Simulation summary

According to PET-OMat-S (machine-learned potential), 4H-SiC [P63mc] (+1.5% biaxial strain in the (0001) plane) has a strain-induced change in total energy of 8.224 meV per atom and a mean in-plane stress σ∥ (positive = tensile) of 8.099 GPa. At the PET-OMat-S (machine-learned potential) level, NiCo2Ti3Si3 [Amm2] (under uniaxial strain of +1.5% in the [100] direction) shows a strain-induced change in total energy of 1.343 meV per atom and a uniaxial stress (tension positive) of 2.301 GPa.